Q: What does r2SCAN+rVV10 give for Co3PtPd2 (100) (C2/m) (10.9 Å thick)?
A: The calculated bandgap is 0.0 eV.

Task: estimate the r²SCAN result for Mo substituting for Ta in KTaO3 (Pm-3m) (1 in 8).
Answer: energy of substitution 4.1 eV